DFT results

[DFT (r2SCAN)] YPt7Sb2P2 (I4/mmm), 121Sb Mössbauer spectrum: isomer shift against InSb (Sb) = -1.30 mm/s, quadrupole coupling (Sb) = 6.77 mm/s, field gradient Vzz (Sb) = -15.4 ×10²¹ V/m², field gradient's asymmetry (Sb) = 0.00
[r2SCAN+rVV10] La7Bi2SbN2 (I4/mmm), 121Sb Mössbauer spectrum: isomer shift against InSb (Sb) = 1.70 mm/s, quadrupole coupling (Sb) = 0.38 mm/s, field gradient Vzz (Sb) = -0.87 ×10²¹ V/m², field gradient's asymmetry (Sb) = 0.00